Sc6TeSe3 (No. 11)
functional: r2SCAN+rVV10
ΔHf: -1.31 eV/atom

BaSnS3 (No. 62), (0 1 2) surface
functional: r²SCAN
E_surf: 0.42 J m-2